First-principles data

hexagonal CGe3Y5 (P6_3/mcm), (11-22) face by DFT-r2SCAN -> specific surface energy 1.16 J m⁻²
O4SiZn2-III, (310) face by DFT-r2SCAN -> specific surface energy 0.91 J m⁻²
orthorhombic AsCaCu (Pnma), (410) face by DFT-r2SCAN -> specific surface energy 0.73 J m⁻²
stannite CdCu2SnTe4, (112) face by r²SCAN+rVV10 (remark: may be polar) -> specific surface energy 0.48 J m⁻²
monoclinic Mg2N8Si5 (Cc), (11-1) face by DFT-r2SCAN (remark: may be polar) -> specific surface energy 2.40 J m⁻²
orthorhombic NiP2Ta (Pnma), (102) face, spin polarisation off by DFT-r2SCAN -> specific surface energy 1.70 J m⁻²
orthorhombic CoHg2La6 (Amm2), (051) face, spin polarisation off by DFT-r2SCAN -> specific surface energy 0.81 J m⁻²
orthorhombic Mg3O7Ti2 (Cmc2_1), (100) face by DFT-r2SCAN -> specific surface energy 1.22 J m⁻²
monoclinic Ag2CO3, (10-1) face by r²SCAN+rVV10 -> specific surface energy 0.38 J m⁻²
triclinic AsCdGePPb (P1), (001) face by DFT-r2SCAN -> specific surface energy 0.55 J m⁻²
monoclinic Co2Fe8Si (C2/m), (401) face by DFT-r2SCAN -> specific surface energy 2.48 J m⁻²
α-CdIn2Se4, (101) face by r²SCAN+rVV10 -> specific surface energy 0.59 J m⁻²
orthorhombic Gd2InO7Sb (Imma), (011) face by DFT-r2SCAN (remark: may be polar) -> specific surface energy 1.33 J m⁻²
WC-type ZrSe (P-6m2), (21-30) surface by DFT-r2SCAN -> specific surface energy 1.57 J m⁻²
cubic BH4Tl (F-43m), (111) face by DFT-r2SCAN -> specific surface energy 0.18 J m⁻²
hexagonal Ba3Ga4Zn2 (P-6m2), (10-13) face by r²SCAN+rVV10 -> specific surface energy 0.89 J m⁻²
monoclinic AlAsGa2Se3 (Cm), (20-1) face by DFT-r2SCAN -> specific surface energy 0.52 J m⁻²
trigonal Rh3Sc2Zn (P-3m1), (11-20) face by DFT-r2SCAN -> specific surface energy 1.85 J m⁻²
tetragonal Ga2MgY2 (P4/mbm), (201) face by DFT-r2SCAN -> specific surface energy 1.14 J m⁻²
monoclinic Au3Pd4 (C2/m), (31-1) face by DFT-r2SCAN -> specific surface energy 1.30 J m⁻²
cubic Cu3S4V (P-43m), (100) face by DFT-r2SCAN -> specific surface energy 0.56 J m⁻²
monoclinic NdO15P5Rb2 (Cc), (110) face by DFT-r2SCAN (remark: may be polar) -> specific surface energy 0.69 J m⁻²
hexagonal O11Sb4Sr (P6_322), (10-11) face by DFT-r2SCAN (remark: may be polar) -> specific surface energy 1.37 J m⁻²
AgCuAl2S4 (I-4), (102) surface by DFT-r2SCAN -> specific surface energy 0.64 J m⁻²